DFT results

Q: What does PBEsol give for rhombohedral BiCa$_{2}$I (space group R$\bar{3}$m)?
A: The calculated widest gap near the Fermi level is 0.912 eV and the calculated gap between filled and empty levels is 0.912 eV.

Task: estimate the r2SCAN result for tetragonal AsLa$_{2}$Te(110) surface (space group P4/mmm) (6.3 Å film).
Answer: work function 2.95 eV

Q: What does rev-vdW-DF2 give for B$_{C}$ in orthorhombic NaCN$_{4}$H$_{3}$O (space group Pmma) (1 in 4)?
A: The calculated widest gap near the Fermi level is 2.718 eV and the calculated gap between filled and empty levels is 0.450 eV.

Task: estimate the r2SCAN result for neutral Vac$_{Pd}$ in orthorhombic Ca$_{2}$CuPd$_{2}$ (space group Immm) (30-atom cell).
Answer: density of states within about 0.4 eV of the Fermi level 0.356 states/eV per atom

Task: estimate the r2SCAN result for neutral Ir$_{Sc}$ (next to 4 Al, 4 Ir and 6 Sc) in orthorhombic Al$_{3}$IrSc$_{4}$ (space group Pmmm) (32-atom cell, from the pure elements).
Answer: formation energy 0.78 eV

Task: estimate the PBEsol result for hexagonal Pt$_{2}$SnU(11$\bar{2}$0) surface (space group P6$_{3}$/mmc) (8.3 Å film).
Answer: density of states within about 0.2 eV of the Fermi level 1.771 states/eV per atom, spin polarisation near the Fermi level 55.19 % and largest spin moment on one atom 1.975 μB

Task: estimate the r²SCAN+D3(BJ)-ATM result for Nb$_{Te}$ (site 1 of 2) in tetragonal AgO$_{8}$Te$_{2}$Y (space group I$\bar{4}$) (1 in 8).
Answer: substitution energy -5.87 eV

Task: estimate the vdW-DF3-opt1 result for monoclinic Al$_{6}$Pd$_{5}$(110) surface (space group C2/m) (11.0 Å film) (remark: doubtful: it includes the strain energy of another functional's geometry).
Answer: surface energy 1.73 J/m2

Task: estimate the PBEsol result for rhombohedral GaNi$_{2}$Y (space group R$\bar{3}$m).
Answer: elastic Debye temperature 333.4 K

Q: What does vdW-DF-C09 give for As$_{Si}$ (6-fold site) in hexagonal Ir$_{6}$ScSi$_{4}$ (space group P$\bar{6}$m2) (1 in 12)?
A: The density of states within about 0.4 eV of the Fermi level is 0.356 states/eV per atom.

Task: estimate the PBEsol result for triclinic As$_{3}$O$_{24}$Sb$_{5}$Zn$_{12}$ (space group P1).
Answer: electron effective mass 1.81 m_e

Task: estimate the HSE06 result for a neutral F vacancy in SrFrF3 (space group Pm-3m) (35-atom cell).
Answer: calculated widest gap near the Fermi level 6.272 eV, calculated gap between filled and empty levels 1.010 eV, net spin moment of the cell 1 μB and largest spin moment on one atom 0.026 μB

Q: What does PBEsol give for a (100) film of AsPSr$_{2}$Zn (about 14 Å thick (on the ordered crystal's own axes), with N for the outermost P)?
A: The ionization potential is 2.64 eV.

Task: estimate the PBEsol result for Pb$_{Si}$ in stannite Cu$_{2}$HgSiTe$_{4}$ (space group I$\bar{4}$2m) (1 in 4).
Answer: substitution energy 0.34 eV

Q: What does r²SCAN+SOC give for the (001) surface of ScAgTe2 (space group P-421m) (13.7 Å film) (remark: doubtful: it includes the strain energy of another functional's geometry)?
A: The surface energy is 0.32 J/m2.

Q: What does HSE06 give for B$_{Ga}$ in rhombohedral Al$_{2}$GaIn$_{3}$N$_{6}$ (space group R3) (1 in 4)?
A: The substitution energy is 1.77 eV.

Task: estimate the PBEsol result for hexagonal Co$_{2}$Hf$_{3}$Zn$_{3}$(10$\bar{1}$0) surface (space group P$\bar{6}$2m) (17.4 Å film).
Answer: surface energy 2.43 J/m2

Q: What does PET-OMat-S (machine-learned potential) give for Au4Ag3Al (space group P4/mmm) (remark: without LO-TO splitting)?
A: The highest zone-center phonon is 245 cm-1.

Task: estimate the r2SCAN result for monoclinic BaSb$_{4}$Sn$_{2}$SrZn$_{2}$ (space group Cm).
Answer: calculated band gap 0.00 eV

Task: estimate the optPBE-vdW result for neutral La$_{Ga}$ (12-fold site) in monoclinic Ga$_{9}$La$_{3}$Mg$_{2}$ (space group C2/m) (28-atom cell, from the pure elements) (remark: doubtful: it includes the strain energy of another functional's geometry).
Answer: formation energy 1.32 eV

Task: estimate the BEEF-vdW result for a (100) film of Ni$_{4}$Pd$_{4}$Rh (about 8 Å thick (on the ordered crystal's own axes), with Pt for the outermost Ni).
Answer: density of states within about 0.2 eV of the Fermi level 1.500 states/eV per atom, spin polarisation near the Fermi level -37.50 % and largest spin moment on one atom 0.960 μB

Q: What does PET-OMAD-S (machine-learned potential) give for rhombohedral BiIr4As3S4 (space group R3)?
A: The formation energy is -0.51 eV/atom.

Task: estimate the PBEsol result for tetragonal GaRu$_{5}$Ti$_{4}$(110) surface (space group P4/mmm) (6.5 Å film).
Answer: work function 4.69 eV

Q: What does HSE06 give for a sheet of orthorhombic CrInS$_{3}$ (space group Cmc2$_{1}$) (2 layers)?
A: The electron affinity is 4.75 eV.

Q: What does LDA give for Ga$_{Sn}$ in Heusler Co$_{2}$MnSn (12.5% Ga)?
A: The density of states within about 0.4 eV of the Fermi level is 0.544 states/eV per atom, the spin polarisation near the Fermi level is 35.43 %, the net spin moment of the cell is 39.1 μB and the largest spin moment on one atom is 3.207 μB.

Task: estimate the WC result for Cr substituting for Fe (site 3 of 6) in Fe6PtPdNi2 (space group P4mm) (8.33% Cr).
Answer: largest spin moment on one atom 2.820 μB

Q: What does PBEsol give for monoclinic Nb$_{2}$O$_{3}$S$_{5}$TiV (space group Cm)?
A: The volume is 16.2 Å³/atom.

Q: What does r2SCAN give for a neutral As vacancy in Hf6GeAs2 (space group P31m) (27-atom cell)?
A: The mean outward shift of the defect site's first shell of neighbours is -0.020 Å and the largest shift of a host atom is 0.239 Å.

Q: What does HSEsol give for hexagonal AuGa (space group P6$_{3}$/mmc)?
A: The density of states within about 0.2 eV of the Fermi level is 0.286 states/eV per atom and the mean Fermi velocity is 12.28 10⁵ m/s.

Task: estimate the HSE12s+SOC result for the (001) surface of PtNiZn3 (space group C2/c) (4.3 Å film).
Answer: work function 4.50 eV

Task: estimate the PBEsol result for cubic HfMn$_{2}$Nb (space group Fm$\bar{3}$m).
Answer: density of states within about 0.4 eV of the Fermi level 0.856 states/eV per atom, spin polarisation near the Fermi level -22.25 % and largest spin moment on one atom 0.394 μB

Q: What does HSE06 give for tetragonal Co$_{2}$Ge$_{2}$Pd(101) surface (space group P4/mbm) (8.8 Å film)?
A: The calculated band gap is 0.00 eV.